Calculated properties

Au4GaBi [C2/m]
functional: r2SCAN
Au 5d PDOS at E_F (states/eV/Au atom): 0.081
Ga 4s PDOS at E_F (states/eV/Ga atom): 0.11
Ga 4p PDOS at E_F (states/eV/Ga atom): 0.35
Bi 6s PDOS at E_F (states/eV/Bi atom): 0.020
Bi 6p PDOS at E_F (states/eV/Bi atom): 0.49